Calculated properties

formula & system & functional & remark & absolute gallium-71 quadrupolar coupling C_Q averaged over all gallium atoms [MHz] & mean absolute ⁷¹Ga quadrupolar coupling constant C_Q over the 21 sites coordinated by 4 O atoms [MHz] & mean absolute ⁷¹Ga quadrupolar coupling constant C_Q over the 27 sites coordinated by 5 O atoms [MHz] \\
\hline
amorphous In-Ga-O with In:Ga = 1:2 & 48 Ga atoms, defect-free, melt-quenched sample 5 & r²SCAN & such values missed their lab check; a learned potential made the glass & 15.9 & 16.6 & 15.3 \\